| formula | space group | case | theory | remark | result |
|---|---|---|---|---|---|
| zirconium oxide | Pca2$_{1}$, orthorhombic | K atom occupying a Zr lattice site | r2SCAN with HSE06 band edges + a polaron self-interaction correction | a charge may not be stable | ZPL position for electron capture by a center of charge -2 3.90 eV; E$_{rel}$ (e⁻ capture at q = -2) 1.36 eV; average phonon energy for electron capture in charge state -2 63 meV; lower bound on the HR factor for electron capture at charge -2 21.6; classical activation energy for non-radiative electron capture by a centre of charge -2 1.20 eV; spectral width of the emission at T = 300 K (e⁻ capture, initial q = -2) 0.75 eV |
| cubic boron monophosphide | - | interstitial Si | r2SCAN with HSE06 band edges | a lower state may be missing; an unsure finite-size correction | ZPL position for electron capture by a center of charge +2 1.09 eV |
| cubic cerium(IV) oxide | - | Zn atom occupying a Ce lattice site | r2SCAN with HSE06 band edges | - | ZPL position for electron capture by a center of charge +1 2.40 eV; E$_{rel}$ (e⁻ capture at q = +1) 0.82 eV; average phonon energy for electron capture in charge state +1 74 meV; lower bound on the HR factor for electron capture at charge +1 11.0; classical activation energy for non-radiative electron capture by a centre of charge +1 0.77 eV; spectral width of the emission at T = 300 K (e⁻ capture, initial q = +1) 0.61 eV |
| B-niobia | - | Sn atom occupying a Nb lattice site | DD-RSH-CAM | this method missed its lab check on levels | ZPL position for electron capture by a center of charge 0 3.09 eV; E$_{rel}$ (e⁻ capture at q = 0) 1.68 eV; average phonon energy for electron capture in charge state 0 50 meV; lower bound on the HR factor for electron capture at charge 0 33.7; classical activation energy for non-radiative electron capture by a centre of charge 0 0.29 eV; peak emission energy E$_{em}$ for electron capture at charge 0 (if radiative) 1.41 eV |
| ordered Ga$_{0.125}$Al$_{0.875}$N | Cm, monoclinic | C atom occupying a Ga lattice site, alloy with an ordered atomic arrangement | DD-RSH-CAM | a charge may not be stable; this method missed its lab check on levels | zero-phonon line for hole capture in charge state 0 4.40 eV; lattice relaxation energy for hole capture by the 0 charge state 1.41 eV; mean phonon energy of the q → q + 1 hole-capture transition with q = 0 80 meV; HR factor S, lower limit (h⁺ capture, charge state 0) 17.5; crossing-point barrier for nonradiative multiphonon hole capture by the center in charge state 0 1.59 eV; peak emission energy E$_{em}$ for hole capture at charge 0 (if radiative) 2.99 eV |
| 4H-carborundum | P6$_{3}$mc, hexagonal | Ta atom occupying a Si lattice site, site 2a, first coordination shell 4 × C, average site–C distance 1.88 Å | hybrid DFT (HSE06) | a lower state may be missing | zero-phonon line for hole capture in charge state 0 2.51 eV; lattice relaxation energy for hole capture by the 0 charge state 0.40 eV; mean phonon energy of the q → q + 1 hole-capture transition with q = 0 83 meV; HR factor S, lower limit (h⁺ capture, charge state 0) 4.8; crossing-point barrier for nonradiative multiphonon hole capture by the center in charge state 0 2.82 eV; peak emission energy E$_{em}$ for hole capture at charge 0 (if radiative) 2.11 eV |
| h-boron nitride | - | Ge atom occupying a B lattice site | r2SCAN+rVV10 with HSE06 band edges | this method missed its lab check on levels | ZPL position for electron capture by a center of charge +1 2.77 eV; E$_{rel}$ (e⁻ capture at q = +1) 2.08 eV; average phonon energy for electron capture in charge state +1 39 meV; lower bound on the HR factor for electron capture at charge +1 53.4; classical activation energy for non-radiative electron capture by a centre of charge +1 0.06 eV |
| carbon | Fd-3m, cubic | interstitial Fe | r2SCAN with HSE06 band edges | a lower state may be missing | zero-phonon line for hole capture in charge state -1 3.52 eV; lattice relaxation energy for hole capture by the -1 charge state 0.12 eV; mean phonon energy of the q → q + 1 hole-capture transition with q = -1 108 meV; HR factor S, lower limit (h⁺ capture, charge state -1) 1.1; crossing-point barrier for nonradiative multiphonon hole capture by the center in charge state -1 24.53 eV; photoluminescence linewidth at 300 K for recombination of a valence-band hole with the defect in charge state -1 0.27 eV |
| alpha-trisilicon tetranitride | - | interstitial Pt | r2SCAN with HSE06 band edges | a lower state may be missing | ZPL position for electron capture by a center of charge +1 3.90 eV; E$_{rel}$ (e⁻ capture at q = +1) 1.02 eV; average phonon energy for electron capture in charge state +1 67 meV; classical activation energy for non-radiative electron capture by a centre of charge +1 2.04 eV; spectral width of the emission at T = 300 K (e⁻ capture, initial q = +1) 0.66 eV |
| zinc-blende aluminum monophosphide | - | Ti atom occupying an Al lattice site | r2SCAN with HSE06 band edges | this method missed its lab check on levels | zero-phonon line for hole capture in charge state 0 1.32 eV; lattice relaxation energy for hole capture by the 0 charge state 0.17 eV; mean phonon energy of the q → q + 1 hole-capture transition with q = 0 47 meV; HR factor S, lower limit (h⁺ capture, charge state 0) 3.7; crossing-point barrier for nonradiative multiphonon hole capture by the center in charge state 0 1.91 eV; photoluminescence linewidth at 300 K for recombination of a valence-band hole with the defect in charge state 0 0.25 eV |
| anatase TiO2 | I41/amd | Re on Ti's site | DD-RSH-CAM | - | zero-phonon line for hole capture in charge state +2 2.63 eV; lattice relaxation energy for hole capture by the +2 charge state 1.17 eV; mean phonon energy of the q → q + 1 hole-capture transition with q = +2 85 meV; HR factor S, lower limit (h⁺ capture, charge state +2) 13.8; crossing-point barrier for nonradiative multiphonon hole capture by the center in charge state +2 0.45 eV; peak emission energy E$_{em}$ for hole capture at charge +2 (if radiative) 1.45 eV |
| ordered In$_{0.125}$Al$_{0.875}$N | Cm, monoclinic | interstitial B, alloy with an ordered atomic arrangement | r2SCAN with HSE06 band edges | a lower state may be missing; an unsure finite-size correction | zero-phonon line for hole capture in charge state +2 2.30 eV; lattice relaxation energy for hole capture by the +2 charge state 1.13 eV; mean phonon energy of the q → q + 1 hole-capture transition with q = +2 84 meV; HR factor S, lower limit (h⁺ capture, charge state +2) 13.4; crossing-point barrier for nonradiative multiphonon hole capture by the center in charge state +2 0.30 eV; photoluminescence linewidth at 300 K for recombination of a valence-band hole with the defect in charge state +2 0.76 eV |
| baddeleyite-type hafnium dioxide | - | C atom occupying a Hf lattice site | r2SCAN with HSE06 band edges | - | zero-phonon line for hole capture in charge state -2 4.06 eV; lattice relaxation energy for hole capture by the -2 charge state 2.78 eV; mean phonon energy of the q → q + 1 hole-capture transition with q = -2 45 meV; HR factor S, lower limit (h⁺ capture, charge state -2) 61.8; crossing-point barrier for nonradiative multiphonon hole capture by the center in charge state -2 0.15 eV; photoluminescence linewidth at 300 K for recombination of a valence-band hole with the defect in charge state -2 0.99 eV |
| B-tantalum(V) oxide | - | interstitial Ru | hybrid DFT (HSE06) | a lower state may be missing; this method missed its lab check on levels | ZPL position for electron capture by a center of charge +3 2.49 eV; E$_{rel}$ (e⁻ capture at q = +3) 0.93 eV; average phonon energy for electron capture in charge state +3 66 meV; lower bound on the HR factor for electron capture at charge +3 14.2; classical activation energy for non-radiative electron capture by a centre of charge +3 0.66 eV; peak emission energy E$_{em}$ for electron capture at charge +3 (if radiative) 1.56 eV |
| B1 magnesium monoxide | - | vanadium atom occupying a Mg lattice site | hybrid DFT (HSE06) | this method missed its lab check on levels | zero-phonon line for hole capture in charge state 0 3.69 eV; lattice relaxation energy for hole capture by the 0 charge state 1.24 eV; mean phonon energy of the q → q + 1 hole-capture transition with q = 0 77 meV; HR factor S, lower limit (h⁺ capture, charge state 0) 16.1; crossing-point barrier for nonradiative multiphonon hole capture by the center in charge state 0 1.20 eV; peak emission energy E$_{em}$ for hole capture at charge 0 (if radiative) 2.45 eV |
| YAl$_{3}$N$_{4}$ | Cm, monoclinic | Cr atom occupying an Al lattice site, alloy with ordered site occupancy, 2a crystallographic site with 4 adjacent nitrogen atoms, 1.95 Å away on average | hybrid DFT (HSE06) | this method missed its lab check on levels | ZPL position for electron capture by a center of charge +1 2.00 eV; E$_{rel}$ (e⁻ capture at q = +1) 0.90 eV; average phonon energy for electron capture in charge state +1 80 meV; lower bound on the HR factor for electron capture at charge +1 11.2; classical activation energy for non-radiative electron capture by a centre of charge +1 0.34 eV; peak emission energy E$_{em}$ for electron capture at charge +1 (if radiative) 1.10 eV |
| α-gallia | - | Fe atom occupying a Ga lattice site | r2SCAN with HSE06 band edges | a charge may not be stable; this method missed its lab check on levels | ZPL position for electron capture by a center of charge +1 3.04 eV; E$_{rel}$ (e⁻ capture at q = +1) 1.07 eV; average phonon energy for electron capture in charge state +1 75 meV; lower bound on the HR factor for electron capture at charge +1 14.4; classical activation energy for non-radiative electron capture by a centre of charge +1 0.90 eV; spectral width of the emission at T = 300 K (e⁻ capture, initial q = +1) 0.70 eV |
| aluminium antimonide | F-43m, cubic | Sn atom occupying an Al lattice site | hybrid DFT (HSE06) | a lower state may be missing; a charge may not be stable; this method missed its lab check on levels | zero-phonon line for hole capture in charge state 0 1.47 eV; lattice relaxation energy for hole capture by the 0 charge state 0.16 eV; mean phonon energy of the q → q + 1 hole-capture transition with q = 0 28 meV; HR factor S, lower limit (h⁺ capture, charge state 0) 5.5; crossing-point barrier for nonradiative multiphonon hole capture by the center in charge state 0 2.77 eV; peak emission energy E$_{em}$ for hole capture at charge 0 (if radiative) 1.31 eV |
| zinc-blende InP | F-43m | Ti on In's site | r2SCAN+rVV10 with HSE06 band edges | this method missed its lab check on levels | zero-phonon line for hole capture in charge state 0 0.88 eV; lattice relaxation energy for hole capture by the 0 charge state 0.13 eV; mean phonon energy of the q → q + 1 hole-capture transition with q = 0 33 meV; HR factor S, lower limit (h⁺ capture, charge state 0) 4.0; crossing-point barrier for nonradiative multiphonon hole capture by the center in charge state 0 1.05 eV; photoluminescence linewidth at 300 K for recombination of a valence-band hole with the defect in charge state 0 0.21 eV |
| 2H-WS2 | P63/mmc | Si on S's site | DD-RSH-CAM | may be too deep | zero-phonon line for hole capture in charge state -2 1.22 eV; lattice relaxation energy for hole capture by the -2 charge state 0.13 eV; mean phonon energy of the q → q + 1 hole-capture transition with q = -2 39 meV; HR factor S, lower limit (h⁺ capture, charge state -2) 3.4; crossing-point barrier for nonradiative multiphonon hole capture by the center in charge state -2 2.25 eV; peak emission energy E$_{em}$ for hole capture at charge -2 (if radiative) 1.09 eV |
| alpha-quartz SiO2 | P3221 | Na on Si's site | r2SCAN with HSE06 band edges | - | ZPL position for electron capture by a center of charge 0 4.75 eV; E$_{rel}$ (e⁻ capture at q = 0) 1.50 eV; average phonon energy for electron capture in charge state 0 79 meV; classical activation energy for non-radiative electron capture by a centre of charge 0 1.75 eV; spectral width of the emission at T = 300 K (e⁻ capture, initial q = 0) 0.85 eV |
| corundum (aluminium oxide) | - | interstitial N | r2SCAN with HSE06 band edges | a lower state may be missing | ZPL position for electron capture by a center of charge 0 4.16 eV; E$_{rel}$ (e⁻ capture at q = 0) 1.84 eV; average phonon energy for electron capture in charge state 0 85 meV; lower bound on the HR factor for electron capture at charge 0 21.6; classical activation energy for non-radiative electron capture by a centre of charge 0 0.73 eV; spectral width of the emission at T = 300 K (e⁻ capture, initial q = 0) 0.97 eV |
| alpha-aluminum trifluoride | - | Y atom occupying an Al lattice site | r2SCAN with HSE06 band edges + a polaron self-interaction correction | - | ZPL position for electron capture by a center of charge +1 8.60 eV; E$_{rel}$ (e⁻ capture at q = +1) 2.48 eV; average phonon energy for electron capture in charge state +1 62 meV; lower bound on the HR factor for electron capture at charge +1 39.8; classical activation energy for non-radiative electron capture by a centre of charge +1 3.77 eV; spectral width of the emission at T = 300 K (e⁻ capture, initial q = +1) 1.01 eV |
| CuAu-ordered Ga$_{0.5}$Al$_{0.5}$As | - | Ru atom occupying a Ga lattice site, alloy with an ordered atomic arrangement | DD-RSH-CAM | - | zero-phonon line for hole capture in charge state -1 1.22 eV; lattice relaxation energy for hole capture by the -1 charge state 0.19 eV; mean phonon energy of the q → q + 1 hole-capture transition with q = -1 29 meV; HR factor S, lower limit (h⁺ capture, charge state -1) 6.5; crossing-point barrier for nonradiative multiphonon hole capture by the center in charge state -1 1.42 eV; peak emission energy E$_{em}$ for hole capture at charge -1 (if radiative) 1.03 eV |
| rutile germanium oxide | P4$_{2}$/mnm, tetragonal | Ti atom occupying a Ge lattice site | hybrid DFT (HSE06) | this method missed its lab check on levels | zero-phonon line for hole capture in charge state -1 3.58 eV; lattice relaxation energy for hole capture by the -1 charge state 0.87 eV; mean phonon energy of the q → q + 1 hole-capture transition with q = -1 89 meV; HR factor S, lower limit (h⁺ capture, charge state -1) 9.8; crossing-point barrier for nonradiative multiphonon hole capture by the center in charge state -1 2.10 eV; peak emission energy E$_{em}$ for hole capture at charge -1 (if radiative) 2.71 eV |
| fluorite calcium difluoride | - | interstitial W | hybrid DFT (HSE06) | a lower state may be missing; this method missed its lab check on levels | zero-phonon line for hole capture in charge state +2 4.74 eV; lattice relaxation energy for hole capture by the +2 charge state 1.25 eV; mean phonon energy of the q → q + 1 hole-capture transition with q = +2 55 meV; HR factor S, lower limit (h⁺ capture, charge state +2) 22.7; crossing-point barrier for nonradiative multiphonon hole capture by the center in charge state +2 2.42 eV; peak emission energy E$_{em}$ for hole capture at charge +2 (if radiative) 3.48 eV |
| 2H-molybdenum(IV) sulfide | - | interstitial Cr | r2SCAN+rVV10 with HSE06 band edges | a lower state may be missing; a charge may not be stable | ZPL position for electron capture by a center of charge +2 1.28 eV; E$_{rel}$ (e⁻ capture at q = +2) 0.08 eV; spectral width of the emission at T = 300 K (e⁻ capture, initial q = +2) 0.15 eV |
| cubic yttrium(III) oxide | - | Cl atom occupying an O lattice site | DD-RSH-CAM | a lower state may be missing; this method missed its lab check on levels | zero-phonon line for hole capture in charge state 0 5.91 eV; lattice relaxation energy for hole capture by the 0 charge state 1.18 eV; mean phonon energy of the q → q + 1 hole-capture transition with q = 0 54 meV; HR factor S, lower limit (h⁺ capture, charge state 0) 21.9; crossing-point barrier for nonradiative multiphonon hole capture by the center in charge state 0 4.74 eV; peak emission energy E$_{em}$ for hole capture at charge 0 (if radiative) 4.73 eV |
| orthorhombic yttrium(III) fluoride | - | Ge atom occupying an Y lattice site | hybrid DFT (HSE06) | this method missed its lab check on levels | zero-phonon line for hole capture in charge state -2 8.61 eV; lattice relaxation energy for hole capture by the -2 charge state 1.93 eV; mean phonon energy of the q → q + 1 hole-capture transition with q = -2 41 meV; HR factor S, lower limit (h⁺ capture, charge state -2) 46.9; crossing-point barrier for nonradiative multiphonon hole capture by the center in charge state -2 5.78 eV; peak emission energy E$_{em}$ for hole capture at charge -2 (if radiative) 6.68 eV |
| cubic BAs | F-43m | W on B's site | hybrid DFT (HSE06) | - | zero-phonon line for hole capture in charge state -1 0.99 eV; lattice relaxation energy for hole capture by the -1 charge state 0.13 eV; mean phonon energy of the q → q + 1 hole-capture transition with q = -1 41 meV; crossing-point barrier for nonradiative multiphonon hole capture by the center in charge state -1 1.36 eV; peak emission energy E$_{em}$ for hole capture at charge -1 (if radiative) 0.85 eV; photoluminescence linewidth at 300 K for recombination of a valence-band hole with the defect in charge state -1 0.21 eV |
| sinoite (disilicon dinitride oxide) | - | Ag atom occupying a Si lattice site | hybrid DFT (HSE06) | - | ZPL position for electron capture by a center of charge -1 3.87 eV; E$_{rel}$ (e⁻ capture at q = -1) 0.67 eV; average phonon energy for electron capture in charge state -1 106 meV; lower bound on the HR factor for electron capture at charge -1 6.3; classical activation energy for non-radiative electron capture by a centre of charge -1 3.84 eV; peak emission energy E$_{em}$ for electron capture at charge -1 (if radiative) 3.21 eV |
| ferroelectric LiTaO3 | R3c | P on O's site | r2SCAN with HSE06 band edges | this method missed its lab check on levels | zero-phonon line for hole capture in charge state -1 3.72 eV; lattice relaxation energy for hole capture by the -1 charge state 0.96 eV; mean phonon energy of the q → q + 1 hole-capture transition with q = -1 64 meV; HR factor S, lower limit (h⁺ capture, charge state -1) 15.0; crossing-point barrier for nonradiative multiphonon hole capture by the center in charge state -1 2.00 eV; photoluminescence linewidth at 300 K for recombination of a valence-band hole with the defect in charge state -1 0.63 eV |